Relaxed structures from a DFT study of antisite disorder in ScSi (Cmcm); long-range order parameter 0.75, where 1 is ordered and 0 random

They can include metastable forms, forms that only their symmetry keeps from distorting, and reference structures, such as a clean host or a free molecule. Many lattices were held, and may come from another functional. Learned potentials proposed many of the starting structures, and made any amorphous part.

A periodic cell (96 Sc and 96 Si atoms), relaxed in PBEsol with the lattice free:
192
Lattice="0.1335 0.0736 15.2711 -13.2629 5.1359 -0.101 -5.5612 -15.0708 -0.1264" pbc="T T T"
Sc -9.703 -10.744 0.543
Si -12.887 -10.89 0.612
Sc -14.851 -8.898 0.711
Sc -13.201 -3.759 0.698
Sc -7.366 1.491 0.695
Si -5.052 -11.019 0.836
Sc -9.292 -0.902 0.794
Sc -11.353 1.344 0.819
Sc -5.402 -13.761 0.878
Sc -7.575 -8.518 0.926
Sc -9.59 -3.709 0.864
Sc -13.395 -0.973 0.887
Si -5.814 -0.813 0.927
Sc -3.692 1.306 0.892
Si -11.253 4.118 0.851
Si -1.888 -0.959 1.016
Si -7.676 -5.731 1.121
Sc -1.942 -3.682 1.091
Si -14.044 -6.321 1.246
Si -11.576 -5.794 1.168
Si -3.845 -5.772 1.19
Sc -5.909 -3.515 1.275
Sc -11.843 -8.447 1.513
Sc -4.485 -8.622 1.918
Si -15.215 -4.158 2.325
Si -16.752 -9.328 2.601
Si -7.337 -14.32 2.652
Sc -7.291 -11.427 2.68
Sc -16.494 -6.552 2.671
Sc -13.192 3.632 2.745
Sc -9.284 3.572 2.709
Si -9.464 -9.273 2.751
Si -11.406 -3.998 2.808
Sc -3.848 -1.424 2.831
Si -9.383 0.793 2.793
Si -5.663 0.781 2.786
Si -13.257 0.862 2.81
Sc -11.263 -11.512 2.872
Sc -9.655 -6.309 2.94
Si -3.892 -4.189 2.995
Si -7.83 -4.122 2.965
Sc -11.35 -1.265 2.967
Sc -15.343 -1.23 3.046
Sc -7.524 -1.394 3.06
Sc -5.943 -6.286 3.174
Si -6.632 -8.904 3.475
Si -13.486 -3.047 3.585
Sc -13.136 -5.761 3.859
Sc -9.227 -13.603 4.4
Si -5.17 -10.654 4.372
Sc -14.891 -8.674 4.442
Sc -5.403 -13.648 4.5
Si -13.106 -10.759 4.523
Si -9.253 -10.868 4.576
Si -11.279 4.212 4.58
Sc -11.185 -8.559 4.719
Si -1.821 -0.771 4.669
Sc -11.297 1.52 4.692
Sc -7.587 1.514 4.672
Si -8.209 -7.803 4.782
Sc -16.233 -3.66 4.776
Sc -5.781 -3.527 4.825
Sc -1.88 -3.536 4.77
Sc -9.728 -3.388 4.825
Si -9.477 -0.651 4.822
Si -5.634 -0.669 4.769
Si -13.254 -0.56 4.766
Si -3.954 -5.827 5.009
Si -7.907 -5.445 4.975
Si -10.585 -5.944 5.416
Si -15.173 -6.171 5.56
Si -7.343 -14.17 6.348
Sc -7.181 -11.338 6.314
Si -16.851 -9.332 6.312
Si -17.226 -7.001 6.257
Si -12.992 -7.028 6.348
Si -13.18 -9.339 6.393
Si -5.229 -9.305 6.364
Si -9.217 -9.21 6.395
Sc -11.185 -11.159 6.487
Sc -9.463 3.659 6.548
Sc -13.23 3.805 6.501
Si -11.775 -4.135 6.629
Si -3.726 -4.023 6.64
Si -14.177 -3.931 6.615
Sc -3.683 -1.297 6.581
Sc -15.027 -1.161 6.606
Si -13.218 1.096 6.576
Si -7.719 -3.789 6.67
Sc -11.489 -1.254 6.695
Sc -7.537 -1.17 6.725
Si -9.445 0.942 6.656
Sc -5.586 1.05 6.757
Si -5.084 -6.947 6.891
Si -9.475 -6.582 7.414
Sc -7.255 -8.359 8.032
Sc -15.059 -8.269 8.096
Si -5.19 -10.762 8.201
Si -9.102 -10.658 8.241
Si -7.503 -5.548 8.241
Sc -5.452 -13.527 8.311
Sc -8.956 -13.321 8.253
Si -13.271 -10.641 8.316
Sc -11.302 -8.442 8.251
Sc -3.236 -8.541 8.356
Si -11.353 4.403 8.432
Si -11.704 -5.605 8.542
Si -3.61 -5.603 8.456
Si -14.538 -5.488 8.502
Sc -9.675 -3.471 8.513
Sc -5.66 -3.476 8.475
Si -9.55 -0.65 8.532
Si -1.825 -0.636 8.504
Si -13.28 -0.292 8.525
Sc -11.344 1.636 8.515
Sc -1.855 -3.376 8.553
Si -13.416 -2.602 8.69
Sc -7.713 1.666 8.671
Sc -5.431 -0.386 9.143
Sc -11.293 -11.2 9.879
Sc -5.562 -6.39 9.908
Si -5.287 -9.218 9.992
Sc -7.192 -11.25 10.109
Si -9.283 -9.134 10.052
Si -13.265 -9.049 10.148
Sc -9.431 -6.355 10.126
Sc -16.756 -6.267 10.1
Si -16.794 -9.075 10.174
Si -7.477 -14.101 10.318
Si -7.62 -4.312 10.334
Sc -9.539 3.74 10.335
Si -3.742 -4.178 10.405
Sc -7.742 -1.458 10.41
Sc -11.46 -1.291 10.422
Sc -15.17 -1.213 10.363
Si -9.533 0.884 10.418
Si -13.259 1.104 10.437
Sc -13.225 3.908 10.363
Si -14.947 -4.064 10.454
Si -11.463 -4.114 10.54
Sc -13.208 -6.315 10.668
Sc -3.373 -1.452 10.683
Si -7.242 -8.269 10.872
Si -5.482 -13.186 11.195
Sc -4.48 1.576 11.231
Si -9.406 -10.899 11.704
Sc -11.21 -8.539 11.84
Si -13.143 -10.752 11.909
Sc -5.755 -3.393 11.969
Si -5.612 -0.679 12.02
Sc -3.899 -8.533 12.144
Sc -7.507 1.519 12.116
Sc -15.025 -8.474 12.271
Si -11.031 -5.757 12.265
Si -4.123 -5.775 12.264
Si -9.419 -0.691 12.299
Si -13.348 -0.616 12.291
Sc -11.341 1.538 12.328
Si -11.305 4.294 12.287
Sc -7.187 -6.146 12.427
Si -15.341 -5.624 12.361
Sc -9.311 -3.516 12.361
Sc -1.904 -3.521 12.362
Si -1.641 -0.672 12.486
Sc -13.339 -3.492 12.555
Sc -8.057 -12.721 13.024
Sc -7.934 -9.341 13.246
Sc -4.927 -11.536 13.252
Sc -11.221 -11.36 13.569
Si -5.315 1.092 13.83
Si -12.965 -9.224 13.955
Sc -7.251 -1.369 13.973
Sc -11.331 -1.347 14.01
Si -16.863 -9.326 14.079
Sc -12.938 -6.508 14.072
Si -11.246 -4.209 14.129
Sc -15.429 -1.236 14.06
Si -9.28 0.889 14.108
Sc -9.253 3.667 14.11
Sc -3.714 -1.053 14.197
Si -13.336 0.845 14.188
Si -7.285 -4.21 14.326
Sc -4.153 -4 14.315
Sc -13.071 3.579 14.299
Si -10.522 -8.702 14.361
Si -5.277 -9.113 14.505
Si -1.412 0.536 14.487
Sc -9.449 -6.309 14.558
Sc -5.521 -6.494 14.765
Si -16.34 -7.149 14.93
Sc -15.795 -4.574 14.852
Si -7.115 -11.287 15.118

A periodic cell (96 Sc and 96 Si atoms), relaxed in PBEsol with the lattice free:
192
Lattice="0.0136 10.0136 -11.2196 0.0324 -9.9766 -11.1859 -15.6262 0.0151 0.0336" pbc="T T T"
Si -2.4 -0.837 -21.353
Sc -5.228 -0.921 -21.104
Si -1.715 1.045 -20.089
Sc 0.015 -1.31 -19.727
Sc -11.736 -1.265 -19.609
Si -13.652 0.85 -19.624
Si -9.611 0.909 -19.581
Si -5.494 0.968 -19.077
Sc -7.515 -0.998 -19.014
Sc -3.277 -0.883 -18.593
Si -3.266 1.875 -18.172
Sc -0.146 1.431 -17.871
Sc -5.787 -3.326 -17.782
Sc -11.682 1.512 -17.779
Sc -9.86 -3.305 -17.73
Si -13.706 -0.599 -17.725
Si -9.812 -0.525 -17.651
Sc -7.778 1.715 -17.707
Sc -1.915 -3.688 -17.572
Sc -13.575 -3.242 -17.292
Si -0.938 -1.103 -17.12
Si -5.732 -0.475 -17.131
Si -2.323 0.745 -16.192
Si -6.363 3.998 -16.128
Si -7.926 -4.116 -15.986
Si -13.707 0.93 -15.961
Sc -1.967 3.499 -16.008
Sc -13.795 3.593 -15.995
Si -0.014 5.728 -16.002
Si -3.931 -4.226 -15.899
Si -3.775 5.793 -15.855
Si -15.542 -4.318 -15.786
Sc -7.846 -1.332 -15.769
Sc -9.957 3.586 -15.836
Si -11.639 -4.27 -15.74
Sc -3.791 -1.555 -15.651
Si -9.536 0.977 -15.742
Si -11.795 -1.909 -15.378
Sc -8.374 5.987 -15.29
Si 0.028 -1.97 -15.154
Sc -6.425 1.536 -14.988
Sc -5.915 -3.675 -14.287
Si -1.926 -6.598 -14.226
Si -10.01 -0.826 -14.188
Sc -0.087 1.319 -14.213
Si -13.656 -0.734 -14.128
Sc -11.814 1.443 -14.101
Si -3.936 4.026 -14.116
Si -0.126 4.122 -14.078
Sc -5.766 6.184 -14.102
Si -4.08 -5.755 -14.022
Si -7.869 -5.492 -13.986
Sc -1.91 -3.727 -13.968
Si -5.756 -0.9 -14.005
Si -1.82 -0.877 -13.976
Si -7.88 3.676 -14.005
Si -12.062 4.202 -14.035
Sc -13.892 6.146 -14.022
Sc -1.864 6.408 -14.049
Si -11.676 -5.773 -13.901
Si -15.44 -5.73 -13.89
Sc -13.614 -3.549 -13.933
Sc -9.782 -3.524 -13.939
Sc -3.694 1.25 -13.843
Sc -10.547 6.704 -13.389
Sc -8.846 1.333 -12.983
Sc -7.718 8.121 -12.515
Sc -3.883 8.535 -12.489
Si -7.974 5.519 -12.438
Sc -10.16 3.78 -12.306
Si -3.847 5.719 -12.261
Sc -5.959 -6.385 -12.167
Si -4.022 -4.121 -12.192
Si -5.865 -2.43 -12.17
Sc -15.513 -1.442 -12.187
Sc -11.748 -1.354 -12.192
Sc -8.095 -1.349 -12.22
Si -5.948 0.75 -12.201
Si -13.705 0.786 -12.185
Sc -5.794 3.456 -12.172
Sc -1.948 3.504 -12.172
Si -9.292 -9.122 -12.08
Sc -13.587 -6.362 -12.054
Sc -9.7 -6.317 -12.092
Si -15.571 -4.181 -12.08
Si -11.678 -4.15 -12.072
Sc -3.594 -1.431 -12.14
Si -1.795 0.706 -12.126
Sc -13.856 3.511 -12.086
Si -0.03 5.786 -12.081
Si -7.806 -4.056 -12.049
Sc -11.358 9.042 -11.995
Sc -0.255 8.85 -11.907
Si -4.763 -8.906 -11.744
Sc -2.086 -7.927 -11.395
Sc -13.136 6.579 -11.143
Si -15.034 -8.372 -10.465
Sc -5.91 6.154 -10.472
Si -0.097 -5.862 -10.406
Sc -1.973 -3.688 -10.365
Sc -3.83 1.282 -10.36
Sc -11.7 1.462 -10.358
Si -3.814 4.221 -10.35
Sc -9.892 6.235 -10.37
Si -13.6 9.271 -10.432
Sc -11.569 -8.494 -10.257
Si -11.678 -5.755 -10.273
Si -3.982 -5.644 -10.334
Sc -13.666 -3.585 -10.263
Si -5.78 -0.869 -10.291
Si -1.789 -0.934 -10.298
Si -13.64 -0.763 -10.288
Si -9.792 -0.675 -10.341
Sc 0.02 1.392 -10.264
Si -11.868 4.229 -10.331
Sc -2.03 6.444 -10.287
Si -7.79 -5.749 -10.221
Sc -9.771 -3.526 -10.229
Sc -8 4.084 -10.158
Si -0.17 4.161 -10.172
Sc -7.685 1.196 -10.123
Sc -9.06 8.971 -10.139
Sc -7.285 -8.506 -10.044
Sc -5.881 -3.633 -10.014
Si -4.264 -7.936 -9.675
Si -2.059 2.945 -8.858
Si -7.862 6.497 -8.664
Si -13.795 6.781 -8.704
Sc -13.717 -6.43 -8.525
Sc -2.051 -6.333 -8.538
Si -0.046 -4.255 -8.523
Sc -3.817 -1.475 -8.495
Si -1.877 0.568 -8.487
Si -9.779 0.815 -8.464
Sc -5.508 3.422 -8.471
Sc -9.777 -6.347 -8.411
Si -11.752 -4.182 -8.432
Si -3.893 -4.195 -8.36
Sc -15.521 -1.433 -8.396
Sc -11.705 -1.369 -8.419
Sc -7.78 -1.387 -8.426
Si -5.683 0.701 -8.437
Si -13.62 0.891 -8.449
Sc -10.219 3.488 -8.423
Sc -13.684 3.747 -8.363
Si -11.724 5.868 -8.369
Si -3.877 5.884 -8.395
Sc -5.902 -6.248 -8.269
Si -7.853 -4.131 -8.348
Si -0.186 5.704 -8.336
Sc -7.896 4.392 -7.003
Si -0.078 -5.845 -6.686
Sc -13.784 -3.577 -6.708
Sc -9.826 -3.449 -6.71
Sc -7.679 1.366 -6.733
Sc -3.754 1.384 -6.657
Sc 0.012 1.397 -6.652
Si -11.829 -5.744 -6.628
Sc -1.933 -3.67 -6.585
Si -5.718 -0.87 -6.622
Si -1.913 -0.934 -6.62
Si -13.6 -0.708 -6.574
Si -9.693 -0.712 -6.631
Sc -11.677 1.471 -6.555
Si -3.948 -5.743 -6.481
Si -8.097 -5.561 -6.465
Si -3.884 4.208 -6.506
Si -0.05 4.163 -6.498
Si -11.753 4.301 -6.459
Sc -5.916 -3.653 -6.377
Si -1.944 3.039 -5.392
Sc -15.586 -1.46 -4.819
Sc -7.666 -1.241 -4.805
Sc -11.512 -1.121 -4.769
Si -1.852 0.594 -4.819
Si -5.701 0.754 -4.836
Si -9.565 0.886 -4.775
Sc -3.865 -1.442 -4.685
Sc -6.045 3.517 -4.686
Sc -11.782 -4.012 -4.644
Si -13.631 0.76 -4.641
Sc -13.614 3.603 -4.627
Sc -9.79 3.673 -4.645
Sc -3.756 1.436 -3.079
Sc -15.616 1.428 -2.872
Si -8.358 2.197 -2.887
Si -1.841 -0.766 -2.85
Si -9.518 -0.689 -2.836
Sc -11.493 1.49 -2.837
Sc -13.541 -1.125 -2.66
Sc -6.6 0.402 -2.326
Si -13.524 0.908 -1.049
